Calculated properties

With a thermal average over PBEsol's bands (fitted to HSE06's, with spin-orbit coupling), we obtain for chalcopyrite CuBSe2 [I-42d] (carriers: holes) a hole transport effective mass m*σ from HSE06 bands of 0.484 mₑ.
With a thermal average over PBEsol's bands (fitted to HSE06's, with spin-orbit coupling), we obtain for tetragonal HgBeTe₂ [I-42d] (carriers: holes) a hole transport effective mass m*σ from HSE06 bands of 0.437 mₑ.
With a thermal average over PBEsol's bands (fitted to HSE06's, with spin-orbit coupling), we obtain for trigonal CoAu₂AlO₄ [P-3m1] (carriers: holes) a hole transport effective mass m*σ from HSE06 bands of 0.488 mₑ.
Calculations on tetragonal AgAl₃Sb₂Te₂ [P-4m2] (carriers: holes) with a thermal average over PBEsol's bands (fitted to HSE06's, with spin-orbit coupling) yield a hole transport effective mass m*σ from HSE06 bands of 0.479 mₑ.
With a thermal average over PBEsol's bands (fitted to HSE06's, with spin-orbit coupling), we obtain for hexagonal diamond Si [P63/mmc] (carriers: holes) a hole transport effective mass m*σ from HSE06 bands of 0.441 mₑ.
Calculations on tetragonal Be₅Te₄S [I-4] (carriers: holes) with a thermal average over PBEsol's bands (fitted to HSE06's, with spin-orbit coupling) yield a hole transport effective mass m*σ from HSE06 bands of 0.578 mₑ.
With a thermal average over PBEsol's bands (fitted to HSE06's, with spin-orbit coupling), we obtain for trigonal Hf₂CO₂ [P-3m1] (carriers: both) a hole transport effective mass m*σ from HSE06 bands of 0.671 mₑ.
Calculations on trigonal ZnBe₃Se₄ [P3m1] (carriers: holes) with a thermal average over PBEsol's bands (fitted to HSE06's, with spin-orbit coupling) yield a hole transport effective mass m*σ from HSE06 bands of 0.586 mₑ.
With a thermal average over PBEsol's bands (fitted to HSE06's, with spin-orbit coupling), we obtain for chalcopyrite CuBTe₂ (carriers: holes) a hole transport effective mass m*σ from HSE06 bands of 0.313 mₑ.
Calculations on trigonal TmAgSe₂ [P-3m1] (carriers: holes) with a thermal average over PBEsol's bands (fitted to HSE06's) yield a hole transport effective mass m*σ from HSE06 bands of 0.437 mₑ.
Calculations on orthorhombic GeS [Pnma] with a thermal average over PBEsol's bands (fitted to HSE06's) yield a hole transport effective mass m*σ from HSE06 bands of 0.989 mₑ.
Calculations on cubic LiTaIrIn [F-43m] (carriers: holes) with a thermal average over PBEsol's bands (fitted to HSE06's, with spin-orbit coupling) yield a hole transport effective mass m*σ from HSE06 bands of 0.745 mₑ.
With a thermal average over PBEsol's bands (fitted to HSE06's), we obtain for Sc2TiO5 [Cmcm] (carriers: holes) a hole transport effective mass m*σ from HSE06 bands of 1.546 mₑ.
Calculations on cubic Tm₃Ag₃Sb₄ [I-43d] (carriers: holes) with a thermal average over PBEsol's bands (fitted to HSE06's) yield a hole transport effective mass m*σ from HSE06 bands of 0.740 mₑ.
Calculations on triclinic MgCdSi₂As₂P₂ [P1] (carriers: holes) with a thermal average over PBEsol's bands (fitted to HSE06's, with spin-orbit coupling) yield a hole transport effective mass m*σ from HSE06 bands of 0.463 mₑ.
With a thermal average over PBEsol's bands (fitted to HSE06's, with spin-orbit coupling), we obtain for cubic MgCd₃Te₄ [P-43m] a hole transport effective mass m*σ from HSE06 bands of 0.624 mₑ.
Calculations on orthorhombic LiAl₃GeSb₂ [Imm2] (carriers: holes) with a thermal average over PBEsol's bands (fitted to HSE06's, with spin-orbit coupling) yield a hole transport effective mass m*σ from HSE06 bands of 0.299 mₑ.
Calculations on 2H-silver gallium oxide [P6₃/mmc] (carriers: holes) with a thermal average over PBEsol's bands (fitted to HSE06's) yield a hole transport effective mass m*σ from HSE06 bands of 1.592 mₑ.
Calculations on tetragonal SiAs₄S₈ [I-4] (carriers: holes) with a thermal average over PBEsol's bands (fitted to HSE06's, with spin-orbit coupling) yield a hole transport effective mass m*σ from HSE06 bands of 2.595 mₑ.
With a thermal average over PBEsol's bands (fitted to HSE06's), we obtain for hexagonal WSeS (tungsten sulfoselenide) [P-6m2] (carriers: holes) a hole transport effective mass m*σ from HSE06 bands of 0.606 mₑ.
Calculations on Ge3Si [P-4m2] with a thermal average over PBEsol's bands (fitted to HSE06's, with spin-orbit coupling) yield a hole transport effective mass m*σ from HSE06 bands of 0.318 mₑ.
With a thermal average over PBEsol's bands (fitted to HSE06's), we obtain for LiAlSi3C4 [Pmn21] (carriers: holes) a hole transport effective mass m*σ from HSE06 bands of 0.604 mₑ.
Calculations on tetragonal CuBS₂ [I-42d] (carriers: holes) with a thermal average over PBEsol's bands (fitted to HSE06's, with spin-orbit coupling) yield a hole transport effective mass m*σ from HSE06 bands of 0.841 mₑ.
Calculations on Cs3InBi2 [Ibam] with a thermal average over PBEsol's bands (fitted to HSE06's, with spin-orbit coupling) yield a hole transport effective mass m*σ from HSE06 bands of 1.246 mₑ.
With a thermal average over PBEsol's bands (fitted to HSE06's), we obtain for triclinic N₂S₄O₂ [P-1] a hole transport effective mass m*σ from HSE06 bands of 5.164 mₑ.
Calculations on trigonal GeSiC₂ [P3m1] (carriers: holes) with a thermal average over PBEsol's bands (fitted to HSE06's, with spin-orbit coupling) yield a hole transport effective mass m*σ from HSE06 bands of 0.927 mₑ.
Calculations on half-Heusler TiCoSb [F-43m] (carriers: holes) with a thermal average over PBEsol's bands (fitted to HSE06's, with spin-orbit coupling) yield a hole transport effective mass m*σ from HSE06 bands of 1.139 mₑ.
With a thermal average over PBEsol's bands (fitted to HSE06's, with spin-orbit coupling), we obtain for cubic ZrPtGe [F-43m] (carriers: holes) a hole transport effective mass m*σ from HSE06 bands of 0.709 mₑ.
With a thermal average over PBEsol's bands (fitted to HSE06's, with spin-orbit coupling), we obtain for ZnTe (zinc telluride) (carriers: holes) a hole transport effective mass m*σ from HSE06 bands of 0.465 mₑ.
Calculations on CuAu2TaTe4 [P-42m] (carriers: holes) with a thermal average over PBEsol's bands (fitted to HSE06's, with spin-orbit coupling) yield a hole transport effective mass m*σ from HSE06 bands of 0.350 mₑ.
With a thermal average over PBEsol's bands (fitted to HSE06's, with spin-orbit coupling), we obtain for zinc-blende aluminum phosphide [F-43m] (carriers: holes) a hole transport effective mass m*σ from HSE06 bands of 0.684 mₑ.
With a thermal average over PBEsol's bands (fitted to HSE06's, with spin-orbit coupling), we obtain for Cs2NaPt3RhTe6 [R-3m] (carriers: holes) a hole transport effective mass m*σ from HSE06 bands of 0.603 mₑ.